Simulation summary

Crystal  System  Theory  Remark  Thermochemical threshold Eth(0 K) [eV]
the gas-phase ion-pair formation e⁻ + RhCl2(OH) → RhCl(OH)⁺ + Cl⁻ + e⁻  -  r2SCAN-D4//ωB97X-D3(BJ)  not checked against measurements; a ground state's spin is unsure  8.51
gas-phase ion-pair formation e⁻ + RuMeCl → RuCl⁺ + CH3⁻ + e⁻  -  r2SCAN-D4//ωB97X-D3(BJ)  not checked against measurements; a ground state's spin is unsure  10.47
dissociative electron capture by gaseous AcOH to give CH₂C(O)OH + H⁻  parent molecule: acetic acid  CCSD(T)//ωB97X-D3(BJ)  not checked against measurements  3.48
gas-phase ion-pair formation e⁻ + InMe2 → InMe⁺ + CH3⁻ + e⁻  -  r2SCAN-D4//ωB97X-D3(BJ)  not checked against measurements  8.45
gas-phase ion-pair formation e⁻ + Hf(tBu)(OMe)3 → Hf(OMe)3⁺ + tBu⁻ + e⁻  -  r2SCAN-D4//ωB97X-D3(BJ)  not checked against measurements  8.83
the gas-phase dissociative ionization e⁻ + GeH3(SiH3) → GeH3 + SiH3⁺ + 2 e⁻  -  CCSD(T)//ωB97X-D3(BJ)  not checked against measurements  11.20
gas-phase dissociative electron attachment e⁻ + AlMe2(NHtBu) → AlMe2 + NHtBu⁻  -  ωB97M-V//ωB97X-D3(BJ)  not checked against measurements  3.73
dissociative attachment process e + TaOF₃ → F + TaOF₂⁻ in the gas phase  -  ωB97M-V//ωB97X-D3(BJ)  not checked against measurements  4.69